First-principles data

tetragonal Ga2 Pd1 Se4 (#87) by DFT (r2SCAN) -> ε∞ 8.78